DFT results

* orthorhombic Zr3NiGe2Si2 (Pmm2, orthorhombic): r²SCAN lattice constant a 3.812 angstrom, cell parameter along the b axis 7.065 angstrom, unit cell dimension c 5.109 angstrom, volumetric mass density 6.442 g/cc, ⟨dNN⟩ 2.559 angstrom, shortest bond length from Ni to its first coordination sphere 2.392 angstrom